Calculated properties

HSE06 (on a learned potential's structures, which DFT didn't relax again where its forces were small, with any size correction from that potential's own relaxations, and in HSE06's lattice) gives scheelite ScVO4 (ion: H, by: interstitial, directions: 1) a migration barrier for interstitial H along the easiest path, by HSE06 of 0.49 eV.